Simulation summary

hexagonal BaCrS₃ (P6₃/mmc)
functional: r²SCAN
N(E) within ~0.4 eV of E_F: 0.662 states/eV per atom
near-E_F spin polarization: 63.82 %
largest atomic spin magnetic moment: 2.225 μB

triclinic Sr₄Ni₄Sb₃AsN₂ (P1)
functional: r2SCAN+rVV10
N(E) within ~0.4 eV of E_F: 0.557 states/eV per atom

tetragonal Sc₂V₂GeSi (P4mm), substitutional Sb on the Ge site (Sb_Ge), 1 in 4
functional: GGA-PBEsol
N(E) within ~0.4 eV of E_F: 0.849 states/eV per atom
near-E_F spin polarization: -0.26 %
total spin magnetic moment of the cell: 1.416 μB
largest atomic spin magnetic moment: 0.088 μB

Mg5Au6Ga (Immm)
functional: MVS
N(E) within ~0.4 eV of E_F: 0.250 states/eV per atom